Simulation summary

## Li<sub>2</sub>SnGeS<sub>4</sub> [Cm], -0.5% biaxial strain in the (100) plane
HSE06 hybrid DFT results
average electron effective mass: 0.46 mₑ

## germanium diselenide [I-42d], at 2 GPa
HSE06 hybrid DFT results
average electron effective mass: 0.51 mₑ

## PbFCl-type lanthanum fluorosulfide, +0.5% biaxial strain in the (001) plane
DFT (PBEsol) results
average electron effective mass: 0.44 mₑ

## Li<sub>3</sub>CrO<sub>3</sub>H<sub>3</sub> [R3], on the lattice of Li3MoO3H3
r2SCAN meta-GGA results
remark: doubtful
average electron effective mass: 5.56 mₑ

## C<sub>4</sub>H<sub>12</sub>CuN<sub>2</sub>O<sub>4</sub> [P2<sub>1</sub>/c]
optB86b-vdW+U results
remark: doubtful
average electron effective mass: 5.60 mₑ

## chlorogermane [Cmc2<sub>1</sub>], +1% biaxial strain in the (001) plane
DFT-LDA results
average electron effective mass: 0.56 mₑ

## Ba<sub>4</sub>C<sub>2</sub>N<sub>4</sub>Br<sub>2</sub>ICl [P1]
r2SCAN meta-GGA results
average electron effective mass: 0.50 mₑ

## C6H12N2O8 [P-1], at 6 GPa
HISS results
remark: doubtful
average electron effective mass: 3.16 mₑ